First-principles data

Q: What does r2SCAN give for orthorhombic ScMgZr₂ [Pmm2]?
A: The energy of formation is 0.04 eV per atom.